DFT results

We ran HSE06 on Pd incorporated on the Pt sublattice (Pd_Pt) (next to 6 Mg and 3 Sc) in intermetallic MgScPt (P31m) (1 in every 18 substituted) and found that its substitution energy is 0.8 eV.